First-principles data

With r²SCAN+U+rVV10, we obtain for K$_3$Cu$_2$PdBr$_9$ in P-3m1, No. 164 a reflectivity at 450 nm of 7 %, a reflectivity at 550 nm of 32 %, a reflectivity at 633 nm of 43 % and a reflectivity at 650 nm of 45 %.
With r2SCAN meta-GGA, we obtain for Zr$_3$Au$_4$Ge$_2$ in P-62m, No. 189 a reflectivity at 450 nm of 53 %, a reflectivity at 550 nm of 51 %, a reflectivity at 633 nm of 48 % and a reflectivity at 650 nm of 48 %.
Calculations on Zr$_5$Ni$_4$Al in P4/m, No. 83 with r2SCAN meta-GGA yield a reflectivity at 450 nm of 54 %, a reflectivity at 550 nm of 54 %, a reflectivity at 633 nm of 58 % and a reflectivity at 650 nm of 58 %.
Calculations on TaMoIr$_2$ in I4/mmm, No. 139 with r2SCAN meta-GGA yield a reflectivity at 450 nm of 58 %, a reflectivity at 550 nm of 58 %, a reflectivity at 633 nm of 55 % and a reflectivity at 650 nm of 54 %.
With r2SCAN meta-GGA, we obtain for Mn$_2$Ni$_3$P in R-3m, No. 166 a reflectivity at 450 nm of 52 %, a reflectivity at 550 nm of 58 %, a reflectivity at 633 nm of 55 % and a reflectivity at 650 nm of 55 %.
With r²SCAN+rVV10, we obtain for CuAuTe in C2/m, No. 12 a reflectivity at 450 nm of 46 %, a reflectivity at 550 nm of 45 %, a reflectivity at 633 nm of 44 % and a reflectivity at 650 nm of 44 %.
With r2SCAN meta-GGA, we obtain for Y$_2$CoCu in Amm2, No. 38 a reflectivity at 450 nm of 53 %, a reflectivity at 550 nm of 57 %, a reflectivity at 633 nm of 55 % and a reflectivity at 650 nm of 56 %.
Calculations on TlAg3MnSe4 in P-43m with r²SCAN+rVV10 yield a reflectivity at 450 nm of 27 %, a reflectivity at 550 nm of 14 %, a reflectivity at 633 nm of 22 % and a reflectivity at 650 nm of 24 %.
With r2SCAN meta-GGA, we obtain for LaSc$_2$Pd$_4$Zn in R-3m, No. 166 a reflectivity at 450 nm of 40 %, a reflectivity at 550 nm of 40 %, a reflectivity at 633 nm of 60 % and a reflectivity at 650 nm of 63 %.
Calculations on AgGa11Sn in C2/m with r2SCAN meta-GGA yield a reflectivity at 450 nm of 88 %, a reflectivity at 550 nm of 88 %, a reflectivity at 633 nm of 88 % and a reflectivity at 650 nm of 88 %.
With r2SCAN meta-GGA, we obtain for BaRhZn2 in R-3m a reflectivity at 450 nm of 57 %, a reflectivity at 550 nm of 53 %, a reflectivity at 633 nm of 57 % and a reflectivity at 650 nm of 57 %.
Calculations on Y$_4$AuC$_2$S in P-6m2, No. 187 with r2SCAN meta-GGA yield a reflectivity at 450 nm of 48 %, a reflectivity at 550 nm of 46 %, a reflectivity at 633 nm of 40 % and a reflectivity at 650 nm of 39 %.
Calculations on Nb$_2$VRu$_5$ in Pbam, No. 55 with r2SCAN meta-GGA yield a reflectivity at 450 nm of 63 %, a reflectivity at 550 nm of 61 %, a reflectivity at 633 nm of 60 % and a reflectivity at 650 nm of 59 %.
Calculations on Mn$_2$CoRu in P4/mmm, No. 123 with r2SCAN meta-GGA yield a reflectivity at 450 nm of 56 %, a reflectivity at 550 nm of 55 %, a reflectivity at 633 nm of 54 % and a reflectivity at 650 nm of 54 %.
Calculations on SrMgPt$_2$Ge$_2$ in P-3m1, No. 164 with r2SCAN meta-GGA yield a reflectivity at 450 nm of 37 %, a reflectivity at 550 nm of 56 %, a reflectivity at 633 nm of 62 % and a reflectivity at 650 nm of 61 %.
With r²SCAN+rVV10, we obtain for NaHf$_2$Te$_4$ in P2/m, No. 10 a reflectivity at 450 nm of 19 %, a reflectivity at 550 nm of 28 %, a reflectivity at 633 nm of 40 % and a reflectivity at 650 nm of 42 %.